Calculated properties

With r2SCAN, we obtain for Ir at the Σ13 (510)[001] symmetric tilt grain boundary in bcc Mo (substituting on the most open Mo site, one solute atom per 0.76 nm²) (remark: this method missed its lab check) a segregation energy relative to a substitutional site in bulk Mo (negative = favorable segregation) of -0.58 eV.